First-principles data

Formula & Symmetry & Functional & Remark & Formation energy [eV per atom] \\
\hline
Y4Hf3Zr3O18 & Cm & r2SCAN+rVV10 & doubtful: it includes the strain energy of another functional's geometry & -3.76 \\